compound  symmetry  theory  result
CuYP2  P4/nmm, No. 129  r²SCAN  avg. Bader charge (Y) 1.78 e; avg. Bader charge (Cu) 0.19 e; avg. Bader charge (P) -0.99 e
NbHfCrO6  P42nm, No. 102  r²SCAN+U  per-atom electron population of the occupied Cr(3d) states 4.0; Cr 3d-band center vs. VBM (occupied states) -2.07 eV; per-atom electron population of the occupied Hf(5d) states 1.6; Hf 5d-band center vs. VBM (occupied states) -4.03 eV; per-atom electron population of the occupied Nb(4d) states 2.5; Nb 4d-band center vs. VBM (occupied states) -4.50 eV
Zn2Au4Mg3  C2/m, No. 12  r²SCAN  interband part of Im ε(ω) at a photon energy of 0.5 eV 80; interband part of Im ε(ω) at a photon energy of 0.75 eV 57; interband part of Im ε(ω) at a photon energy of 1 eV 38; interband part of Im ε(ω) at a photon energy of 1.25 eV 32; interband part of Im ε(ω) at a photon energy of 1.5 eV 27; interband part of Im ε(ω) at a photon energy of 2 eV 15
Ni9BaAs5  P63/mmc, No. 194  r²SCAN  G-modulus 59.9 GPa; elastic modulus 158 GPa; Poisson ratio 0.32; calculated density 7.93 g/cm³; bulk modulus (K) 146 GPa; Ranganathan–Ostoja-Starzewski anisotropy index 0.05
HfPuCa2N4  P2/m, No. 10  r²SCAN  shortest Hf–N bond length 2.24 Å; shortest Pu–N bond length 2.33 Å; shortest Ca–N bond length 2.49 Å
C16H15BrN2O  P-1, No. 2  r²SCAN+rVV10  volume per atom 10 Å3/atom
Ba4TeS3  Cmmm  r²SCAN+rVV10  volume per atom 35 Å3/atom
Ir2VTiCa  I-4m2, No. 119  r²SCAN  average volume of calcium atoms by Bader partitioning 13.3 Å^3; average volume of titanium atoms by Bader partitioning 10.5 Å^3; average volume of vanadium atoms by Bader partitioning 11.7 Å^3; average volume of iridium atoms by Bader partitioning 29.0 Å^3
PtY8Se3S4  R-3m, No. 166  r²SCAN  real part of the dielectric constant at a wavelength of 633 nm -2.0; Im(ε) at 633 nm 6.4
Mg2Pd3In2  R-3m  r²SCAN  V_zz(Mg) -1.30 ×10²¹ V/m²; η_Q(Mg) 0.00; magnitude of the Mg quadrupole coupling constant 6.26 MHz; highest nuclear quadrupole resonance frequency of magnesium 1.88 MHz; V_zz(In) 12.1 ×10²¹ V/m²; η_Q(In) 0.00
Fe3Ti  Cmcm, No. 63  r²SCAN  volume per atom 12 Å3/atom
Pb3Ba  R-3m, No. 166  r²SCAN  Fermi-level density of states 0.49 per eV per atom
Cu4Ni2Ca  I4/mmm, No. 139  r²SCAN  V_zz(Ca) -0.06 ×10²¹ V/m²; η_Q(Ca) 0.00; magnitude of the Ca quadrupole coupling constant 0.055 MHz; highest nuclear quadrupole resonance frequency of calcium 0.012 MHz; V_zz(Ni) -0.17 ×10²¹ V/m²; η_Q(Ni) 0.00
Hf2NpNa3N6  C2/m, No. 12  r²SCAN  volume per atom 13 Å3/atom
AlInZn2Sr  I4mm, No. 107  r²SCAN  Sr 4d PDOS at E_F (states/eV/Sr atom) 0.44; Zn 3d PDOS at E_F (states/eV/Zn atom) 0.010; In 5s PDOS at E_F (states/eV/In atom) 0.039; In 5p PDOS at E_F (states/eV/In atom) 0.54; Al 3p PDOS at E_F (states/eV/Al atom) 0.38
Tl3Fe2PaO6  P-3m1  HSE  size of the largest magnetic moment inside any iron atomic sphere 3.32 μB; size of the largest magnetic moment inside any oxygen atomic sphere 0.10 μB
ZrMnBa2O6  Fm-3m, No. 225  r²SCAN+U  formation energy relative to the convex hull 37 meV/atom; calculated density 6.50 g/cm³
Ga2CoLa6  P-62m, No. 189  r²SCAN  ΔE_f -0.3 eV/atom
KAl2Br7  P21/c  r²SCAN+rVV10  VB1–VB2 splitting 0.00 eV
MnAu6Zn2  C2/m  r²SCAN  volume per atom 17 Å3/atom
CoMoNb6  I4/mmm, No. 139  r²SCAN  net magnetization 0.065 T; spin polarisation P(E_F) 7 %
Ga2Ti4Zr  Cmmm, No. 65  r²SCAN  Fermi-level density of states 0.64 per eV per atom
AuLaCaTe3  Cmcm, No. 63  r²SCAN+rVV10  V_zz(Ca) -1.24 ×10²¹ V/m²; η_Q(Ca) 0.51; magnitude of the Ca quadrupole coupling constant 1.22 MHz; highest nuclear quadrupole resonance frequency of calcium 0.255 MHz; V_zz(La) -2.04 ×10²¹ V/m²; η_Q(La) 0.66
Ti3TeS5  P3m1, No. 156  r²SCAN+rVV10  ΔE_f -1.4 eV/atom